Simulation summary

Q: What does HSE06 give for ScIrAg6 in Fm-3m (at the lattice parameters of ScIrRh6) (remark: doubtful)?
A: The density of electronic states g(E) within roughly 0.2 eV on either side of the Fermi level is 0.345 states/eV per atom.

Task: estimate the r²SCAN result for MgMoN2 in P63/mmc (at 12 gigapascals).
Answer: volume change -4.044 %